DFT results

At the optB88-vdW//rev-vdW-DF2 level, N₂H₄* → NH₂NH* + H* on ethylbenzene-precovered Ru(10-15) (1.8 molecules/nm²) (1.69 nm² cell, PhEt: ethylbenzene) (remark: the same calculation in rev-vdW-DF2 missed its lab check on clean surfaces' barriers; any barrier to entering the layer is left out) shows a TS energy vs. gas-phase reactant of -0.72 eV.
According to rev-vdW-DF2, the reaction Si3H8* → SiH3SiH2* + SiH3* on Si-terminated MnP-type RhSi(011) (axes b < a < c) precovered with 4.4 PF3 per nm² (1.58 nm² of surface per periodic cell) (remark: this method missed its lab check on clean surfaces' barriers; only an estimate, as no saddle converged) has a TS energy vs. gas-phase reactant of 0.26 eV.
At the r²SCAN+rVV10//rev-vdW-DF2 level, SiH₂I₂* → SiHI₂* + H* on Si-terminated C54-TiSi₂(111) with preadsorbed N(CH₃)₂ at 3.7 nm⁻² (1.36 nm² of surface per periodic cell) (remark: the same calculation in rev-vdW-DF2 missed its lab check on clean surfaces' barriers) shows a TS energy vs. gas-phase reactant of 0.66 eV.
According to r²SCAN+rVV10//rev-vdW-DF2, the reaction MoH2(EtCp)2* → MoH2(cyclo[C(CH2CH2)CHCHCHCH])(EtCp)* + H* on Mo(110) precovered with 1.7 (EtCp) per nm² (1.75 nm² cell) (remark: the same calculation in rev-vdW-DF2 missed its lab check on clean surfaces' barriers) has a TS energy vs. gas-phase reactant of -3.26 eV and a ΔE_a,app (covered − clean), with gas-phase reference states of 1.25 eV.
At the rev-vdW-DF2 level, the reaction RhCp(CO)2* → Rh(CO)2* + (Cp)* on Rh(100) (remark: this method missed its lab check) shows a TS energy vs. gas-phase reactant of -3.85 eV.
At the rev-vdW-DF2 level, the reaction Ir(cod)(Cp)* → Ir(cyclo[CCHCHCHCH])(cod)* + H* on Ir(211) precovered with 7.7 O per nm² (1.82 nm² cell, cod: 1,5-cyclooctadiene) (remark: this method missed its lab check on clean surfaces' barriers; the barrier may be too low, as DFT didn't follow the whole path; any barrier to entering the layer is left out) shows a TS energy vs. gas-phase reactant of -1.39 eV.
According to RPBE//rev-vdW-DF2, the reaction SiH3N(CH3)2* → N(CH3)2* + SiH3* on Co/Si-terminated CoSi(100) precovered with 1.3 iPr-amd per nm² (1.56 nm² cell, iPr-amd: N,N'-diisopropylacetamidinate) (remark: the program warned about an electronic state; only an estimate, as no saddle converged) has a TS energy vs. gas-phase reactant of 1.74 eV.
At the rev-vdW-DF2 level, the reaction AlH(CH3)2* → Al(CH3)2* + H* on Al/Ni-terminated NiAl(110) precovered with 3.7 (Cp) per nm² (1.64 nm² cell) (remark: this method missed its lab check on clean surfaces' barriers; the layer rearranges into a higher form than its reference, and a lower one may exist; any barrier to entering the layer is left out) shows a TS energy vs. gas-phase reactant of -0.96 eV.
At the RPBE//rev-vdW-DF2 level, the reaction SiH₂I₂* → SiH₂I* + I* on Si-terminated CoSi₂(111) precovered with 1.8 PF₃ per nm² (1.12 nm² of surface per periodic cell) (remark: any barrier to entering the layer is left out) shows a TS energy vs. gas-phase reactant of 0.90 eV.
According to RPBE//rev-vdW-DF2, the reaction Si2Cl6* → 2 SiCl3* on Ni/Si-terminated NiSi(111) precovered with 0.6 iPr-dad per nm² (1.54 nm² cell, iPr-dad: 1,4-diisopropyl-1,4-diazabutadiene) (remark: only an estimate, as no saddle converged) has a TS energy vs. gas-phase reactant of 1.42 eV.
At the optB88-vdW//rev-vdW-DF2 level, the reaction Al(CH₃)₂Cl* → Al(CH₃)Cl* + CH₃* on the Al/Rh termination of RhAl(110) precovered by Cl at 5.9 per nm² (1.01 nm² of surface per periodic cell) (remark: the same calculation in rev-vdW-DF2 missed its lab check on clean surfaces' barriers; the barrier may be too high, as the path starts above the reactants' lowest state; the layer rearranges into a higher form than its reference, and a lower one may exist) shows a TS energy vs. gas-phase reactant of -0.64 eV and a ΔE_a,app (covered − clean), with gas-phase reference states of 0.91 eV.
According to optB88-vdW//rev-vdW-DF2, the reaction AlI3* → AlI2* + I* on Al-terminated Al3Ta(110) precovered with 8.6 CH3O per nm² (1.4 nm² cell) (remark: the same calculation in rev-vdW-DF2 missed its lab check on clean surfaces' barriers; the layer has a lower arrangement that the search missed; the surface itself rearranges; only an estimate, as no saddle converged) has a TS energy vs. gas-phase reactant of -0.15 eV.
At the RPBE//rev-vdW-DF2 level, the reaction Ti(N(CH3)2)2Cl2* → Ti(N(CH3)2)2Cl* + Cl* on Al-terminated γ-TiAl(110) precovered with 7.3 Cl per nm² (1.37 nm² of surface per periodic cell) (remark: the layer has a lower arrangement that the search missed; the saddle has no imaginary mode on a rigid slab; the surface itself rearranges; counts from the reactant's rearranged layer; the top may be too high, as its layer is in a higher form than the reactant's; the search may have missed a lower arrangement of the layer; may include a further rebuilding of the surface; the layer is metastable; any barrier to entering the layer is left out) shows a TS energy vs. gas-phase reactant of 2.97 eV.
According to r²SCAN+rVV10//rev-vdW-DF2, the reaction Si₂Cl₆* → SiCl₂SiCl₃* + Cl* on Si-terminated NbSi₂(10-12) precovered with 3.3 N(CH₃)₂ per nm² (1.53 nm² of surface per periodic cell) (remark: the same calculation in rev-vdW-DF2 missed its lab check on clean surfaces' barriers; the layer rearranges into a higher form than its reference, and a lower one may exist; the search may have missed a lower arrangement of the layer; getting through the layer probably has a higher barrier) has a TS energy vs. gas-phase reactant of -0.59 eV.
According to RPBE//rev-vdW-DF2, the decomposition of adsorbed SiHI₃ to adsorbed SiI₃ and adsorbed H on silicon-terminated HfSi(210) (indexed with b < c < a) (remark: it probably has a faster way to split; only an estimate, as no saddle converged; further bonds break past the saddle) has a TS energy vs. gas-phase reactant of -0.10 eV.